| Formula | Space group | System | Theory | Remark | Result |
|---|---|---|---|---|---|
| (010)-oriented PtSeTe surface | P2_1/m, no. 11 | 9.8 Å thick | r²SCAN | - | vacuum work function 5.03 eV |
| MnPtSe4 | C2/m, no. 12 | - | rVV10 | not the ground state | average volume per atom 21.6 Å³/atom |
| CdB2GeO6 | R-3, no. 148 | antimony substitutional on cadmium, substituted fraction x = 1/4 | r²SCAN | doubtful | substitutional energy 4.15 eV |
| V2Ru | - | (0001) surface slab, around 13 Å thick, {111} surface in the parent cubic setting, substitutional Nb on the outermost V sites | GGA-PBEsol | - | N(E) within ~0.2 eV of EF 0.841 states/eV per atom |
| TiTe5 | Cmcm, no. 63 | - | r²SCAN | doubtful | N(E) within ~0.4 eV of EF 0.227 states/eV per atom |
| Pt4Cu3 | I4/mmm, no. 139 | - | r²SCAN | - | N(E) within ~0.2 eV of EF 0.967 states/eV per atom |
| In8Bi7P | Imm2, no. 44 | - | PET-OMat-S (machine-learned potential) | - | average volume per atom 40.6 Å³/atom |
| In5NP4 | I-4, no. 82 | neutral indium vacancy (next to 1 N), 30-atom supercell | DFT-LDA | doubtful | total spin moment per cell 0.000 Bohr magnetons; maximum local spin moment 0.000 Bohr magnetons |
| In3GaAl2P6 | Pm, no. 6 | neutral phosphorus vacancy (site 6 of 6), 24-atom supercell, referenced to the pure elements | HSE | doubtful: it includes the strain energy of another functional's geometry | energy of formation 3.96 eV |
| KGeH3 | P21/m | - | r²SCAN | - | elastic-constant Debye temperature TD 242.4 K |
| In3Ga3PAs5 | Pm, no. 6 | tin substitutional on indium (next to 2 As and 2 P), substituted fraction x = 1/6 | GGA-PBEsol | - | calculated energy separation between the highest filled and lowest empty states 0.000 eV |
| Ni5Al2Ge | C2/m | Si substituting for Al, 1 in 8 | HISS | - | N(E) within ~0.4 eV of EF 0.362 states/eV per atom |